Formula	Symmetry	Method	Remark	Result	experimental value
CaZrV2O8	I-4m2	r2SCAN	-	phonon cutoff frequency 982 cm^-1; zone-center wavenumber νLO of the highest longitudinal mode 979 cm^-1; mean phonon frequency 398 cm^-1; Debye temperature θD from the average phonon frequency 764 K; maximum phonon gap 230 cm^-1; zero-point vibrational energy 74.0 meV/atom	-
Cr5B3	I4/mcm, no. 140	r2SCAN	-	phonon cutoff frequency 766 cm^-1; mean phonon frequency 395 cm^-1; Debye temperature θD from the average phonon frequency 758 K; maximum phonon gap 96 cm^-1; zero-point vibrational energy 73.5 meV/atom; constant-volume specific heat (Cv, 298 K) 0.501 J g⁻¹ K⁻¹	-
TlKCl4	I41/a, no. 88	r²SCAN+rVV10	-	phonon cutoff frequency 300 cm^-1; zone-center wavenumber νLO of the highest longitudinal mode 300 cm^-1; mean phonon frequency 131 cm^-1; Debye temperature θD from the average phonon frequency 251 K; maximum phonon gap 88 cm^-1; zero-point vibrational energy 24.3 meV/atom	-
AgCoF3	R-3c	r²SCAN+U	-	phonon cutoff frequency 502 cm^-1; mean phonon frequency 211 cm^-1; Debye temperature θD from the average phonon frequency 405 K; maximum phonon gap 0 cm^-1; zero-point vibrational energy 39.3 meV/atom; constant-volume specific heat (Cv, 298 K) 0.500 J g⁻¹ K⁻¹	-
pyrite-type SnN2	-	r2SCAN	-	phonon cutoff frequency 880 cm^-1; mean phonon frequency 450 cm^-1; Debye temperature θD from the average phonon frequency 862 K; maximum phonon gap 218 cm^-1; zero-point vibrational energy 83.6 meV/atom; constant-volume specific heat (Cv, 298 K) 0.344 J g⁻¹ K⁻¹	-
Cr6ScGe6	Amm2, no. 38	r2SCAN	-	phonon cutoff frequency 342 cm^-1; mean phonon frequency 188 cm^-1; Debye temperature θD from the average phonon frequency 361 K; maximum phonon gap 0 cm^-1; zero-point vibrational energy 35.0 meV/atom; constant-volume specific heat (Cv, 298 K) 0.379 J g⁻¹ K⁻¹	-
ordered CaSe0.75S0.25	P2/c, no. 13	r²SCAN+rVV10	-	phonon cutoff frequency 297 cm^-1; zone-center wavenumber νLO of the highest longitudinal mode 297 cm^-1; mean phonon frequency 167 cm^-1; Debye temperature θD from the average phonon frequency 320 K; maximum phonon gap 0 cm^-1; zero-point vibrational energy 31.0 meV/atom	-
LaF3	P-3c1, no. 165	r2SCAN	-	phonon cutoff frequency 452 cm^-1; zone-center wavenumber νLO of the highest longitudinal mode 452 cm^-1; mean phonon frequency 231 cm^-1; Debye temperature θD from the average phonon frequency 443 K; maximum phonon gap 33 cm^-1; zero-point vibrational energy 43.0 meV/atom	Debye temperature 392 K (hexagonal)
CoCa4O6	R-3c, no. 167	r²SCAN+U	-	phonon cutoff frequency 611 cm^-1; zone-center wavenumber νLO of the highest longitudinal mode 611 cm^-1; mean phonon frequency 330 cm^-1; Debye temperature θD from the average phonon frequency 632 K; maximum phonon gap 0 cm^-1; zero-point vibrational energy 61.3 meV/atom	-
6H-SiC	-	r2SCAN	-	phonon cutoff frequency 978 cm^-1; zone-center wavenumber νLO of the highest longitudinal mode 978 cm^-1; mean phonon frequency 602 cm^-1; Debye temperature θD from the average phonon frequency 1156 K; maximum phonon gap 113 cm^-1; zero-point vibrational energy 112.0 meV/atom	Debye temperature 1200 K (6H, 300 K); SiC (3C, F-43m): zone-centre LO phonon 972 cm⁻¹ (bulk value)
CrK2H2F8	P21/c, no. 14	r²SCAN+U	-	phonon cutoff frequency 3108 cm^-1; zone-center wavenumber νLO of the highest longitudinal mode 3105 cm^-1; mean phonon frequency 462 cm^-1; Debye temperature θD from the average phonon frequency 887 K; maximum phonon gap 2048 cm^-1; zero-point vibrational energy 86.0 meV/atom	-
ordered Ga0.25Al0.75P	P-43m, no. 215	r2SCAN	-	phonon cutoff frequency 488 cm^-1; zone-center wavenumber νLO of the highest longitudinal mode 488 cm^-1; mean phonon frequency 294 cm^-1; Debye temperature θD from the average phonon frequency 564 K; maximum phonon gap 14 cm^-1; zero-point vibrational energy 54.7 meV/atom	-
TaAgRb2S4	Fddd, no. 70	r²SCAN+rVV10	-	phonon cutoff frequency 430 cm^-1; mean phonon frequency 164 cm^-1; Debye temperature θD from the average phonon frequency 314 K; maximum phonon gap 141 cm^-1; zero-point vibrational energy 30.4 meV/atom; constant-volume specific heat (Cv, 298 K) 0.314 J g⁻¹ K⁻¹	-
CoZrP	Pnma, no. 62	r2SCAN	may be too low, without LO-TO splitting	phonon cutoff frequency 417 cm^-1	-
TiIn2O5	Cmcm, no. 63	r2SCAN	-	phonon cutoff frequency 823 cm^-1; zone-center wavenumber νLO of the highest longitudinal mode 823 cm^-1; mean phonon frequency 345 cm^-1; Debye temperature θD from the average phonon frequency 662 K; maximum phonon gap 30 cm^-1; zero-point vibrational energy 64.2 meV/atom	-
Sc2La2BaO7	P42/mnm, no. 136	r2SCAN	-	phonon cutoff frequency 706 cm^-1; mean phonon frequency 289 cm^-1; Debye temperature θD from the average phonon frequency 555 K; maximum phonon gap 76 cm^-1; zero-point vibrational energy 53.8 meV/atom; constant-volume specific heat (Cv, 298 K) 0.403 J g⁻¹ K⁻¹	-
CuGdO3	R-3c, no. 167	r2SCAN	-	phonon cutoff frequency 628 cm^-1; zone-center wavenumber νLO of the highest longitudinal mode 625 cm^-1; mean phonon frequency 314 cm^-1; Debye temperature θD from the average phonon frequency 603 K; maximum phonon gap 14 cm^-1; zero-point vibrational energy 58.4 meV/atom	-
β-Sr2SiO4	-	r2SCAN	-	phonon cutoff frequency 1025 cm^-1; zone-center wavenumber νLO of the highest longitudinal mode 1025 cm^-1; mean phonon frequency 374 cm^-1; Debye temperature θD from the average phonon frequency 718 K; maximum phonon gap 291 cm^-1; zero-point vibrational energy 69.6 meV/atom	-
Co21W2B6	Fm-3m, no. 225	r2SCAN	-	phonon cutoff frequency 594 cm^-1; mean phonon frequency 289 cm^-1; Debye temperature θD from the average phonon frequency 554 K; maximum phonon gap 154 cm^-1; zero-point vibrational energy 53.8 meV/atom; constant-volume specific heat (Cv, 298 K) 0.362 J g⁻¹ K⁻¹	-
AlAuHf	F-43m, no. 216	r2SCAN	-	phonon cutoff frequency 299 cm^-1; zone-center wavenumber νLO of the highest longitudinal mode 263 cm^-1; mean phonon frequency 172 cm^-1; Debye temperature θD from the average phonon frequency 330 K; maximum phonon gap 84 cm^-1; zero-point vibrational energy 32.0 meV/atom	-
WInO4	Cmmm, no. 65	r²SCAN+U	-	phonon cutoff frequency 845 cm^-1; mean phonon frequency 367 cm^-1; Debye temperature θD from the average phonon frequency 705 K; maximum phonon gap 0 cm^-1; zero-point vibrational energy 68.3 meV/atom; constant-volume specific heat (Cv, 298 K) 0.311 J g⁻¹ K⁻¹	-
ordered SnSe0.5S1.5	Cm, no. 8	r²SCAN+rVV10	-	phonon cutoff frequency 345 cm^-1; zone-center wavenumber νLO of the highest longitudinal mode 343 cm^-1; mean phonon frequency 192 cm^-1; Debye temperature θD from the average phonon frequency 369 K; maximum phonon gap 0 cm^-1; zero-point vibrational energy 35.7 meV/atom	-
chenite (Pb4CuS2O14H6)	-	r2SCAN	-	phonon cutoff frequency 3731 cm^-1; zone-center wavenumber νLO of the highest longitudinal mode 3731 cm^-1; mean phonon frequency 661 cm^-1; Debye temperature θD from the average phonon frequency 1269 K; maximum phonon gap 2335 cm^-1; zero-point vibrational energy 123.0 meV/atom	-
TiPtBa2O6	Fm-3m, no. 225	r2SCAN	-	phonon cutoff frequency 749 cm^-1; mean phonon frequency 311 cm^-1; Debye temperature θD from the average phonon frequency 597 K; maximum phonon gap 54 cm^-1; zero-point vibrational energy 57.8 meV/atom; constant-volume specific heat (Cv, 298 K) 0.330 J g⁻¹ K⁻¹	-
TiMgKCl6	C2/c, no. 15	r²SCAN+U+rVV10	-	phonon cutoff frequency 389 cm^-1; mean phonon frequency 175 cm^-1; Debye temperature θD from the average phonon frequency 335 K; maximum phonon gap 9 cm^-1; zero-point vibrational energy 32.5 meV/atom; constant-volume specific heat (Cv, 298 K) 0.644 J g⁻¹ K⁻¹	-
BaNiSe2O6	C2/c, no. 15	r²SCAN+U	-	phonon cutoff frequency 846 cm^-1; mean phonon frequency 336 cm^-1; Debye temperature θD from the average phonon frequency 644 K; maximum phonon gap 169 cm^-1; zero-point vibrational energy 62.4 meV/atom; constant-volume specific heat (Cv, 298 K) 0.430 J g⁻¹ K⁻¹	-
TeO2	Ima2, no. 46	r2SCAN	-	phonon cutoff frequency 817 cm^-1; zone-center wavenumber νLO of the highest longitudinal mode 817 cm^-1; mean phonon frequency 319 cm^-1; Debye temperature θD from the average phonon frequency 612 K; maximum phonon gap 27 cm^-1; zero-point vibrational energy 59.3 meV/atom	TeO2 (tetragonal, P41212): Debye temperature 250.5 K (293 K, from elastic constants, Hill average of measured single-crystal constants)
Cr2As	P4/nmm	r2SCAN	-	phonon cutoff frequency 279 cm^-1; mean phonon frequency 170 cm^-1; Debye temperature θD from the average phonon frequency 325 K; maximum phonon gap 0 cm^-1; zero-point vibrational energy 31.5 meV/atom; constant-volume specific heat (Cv, 298 K) 0.394 J g⁻¹ K⁻¹	-
ScMnZnS4	Imma, no. 74	r2SCAN	-	phonon cutoff frequency 384 cm^-1; mean phonon frequency 209 cm^-1; Debye temperature θD from the average phonon frequency 401 K; maximum phonon gap 6 cm^-1; zero-point vibrational energy 38.9 meV/atom; constant-volume specific heat (Cv, 298 K) 0.540 J g⁻¹ K⁻¹	-
Ru2MgO8	P1, no. 1	r²SCAN+rVV10	may be too low, without LO-TO splitting	phonon cutoff frequency 978 cm^-1	-
Rb4NaHg3F12	Im-3m	r2SCAN	has imaginary modes; may be too low, without LO-TO splitting	phonon cutoff frequency 431 cm^-1	-
BiInS3	P21/m	r²SCAN+rVV10	-	phonon cutoff frequency 311 cm^-1; mean phonon frequency 168 cm^-1; Debye temperature θD from the average phonon frequency 322 K; maximum phonon gap 0 cm^-1; zero-point vibrational energy 31.2 meV/atom; constant-volume specific heat (Cv, 298 K) 0.278 J g⁻¹ K⁻¹	-